Computed values

Compound	Symmetry	Method	Result
hexagonal Mn3Fe3Si2P	#189	DFT-r2SCAN	D_calc 6.58 g cm⁻³; energy relative to competing phases -16 meV/atom; atomisation energy per atom 4.48 eV atom⁻¹; Fermi-level density of states 0.42 per eV per atom
cubic LiThPtIn	#216	DFT-r2SCAN	D_calc 11.03 g cm⁻³; energy relative to competing phases 76 meV/atom; atomisation energy per atom 4.71 eV atom⁻¹
rhombohedral Ca2LaTaO6	#146	DFT-r2SCAN	D_calc 5.88 g cm⁻³; atomisation energy per atom 6.73 eV atom⁻¹
tetragonal Mg6GeTe8	#111	r²SCAN+rVV10	D_calc 4.07 g cm⁻³; atomisation energy per atom 3.13 eV atom⁻¹
monoclinic CdP2O4F4	#13	r²SCAN+rVV10	D_calc 3.52 g cm⁻³; atomisation energy per atom 4.63 eV atom⁻¹
γ-ZrNiH3	-	DFT-r2SCAN	D_calc 6.45 g cm⁻³; energy relative to competing phases -99 meV/atom; atomisation energy per atom 3.95 eV atom⁻¹; Fermi-level density of states 0.25 per eV per atom
tetragonal CsLaRh4Si4	#123	DFT-r2SCAN	D_calc 6.26 g cm⁻³; energy relative to competing phases 60 meV/atom; atomisation energy per atom 5.35 eV atom⁻¹; Fermi-level density of states 0.52 per eV per atom
LaPaO4	P4/mmm	DFT-r2SCAN	D_calc 8.56 g cm⁻³; energy relative to competing phases 40 meV/atom; atomisation energy per atom 7.53 eV atom⁻¹